DFT results

Q: What does evGW0@r2SCAN give for orthorhombic TaLiS₃ (Pnma)?
A: The computed band gap is 1.4 eV.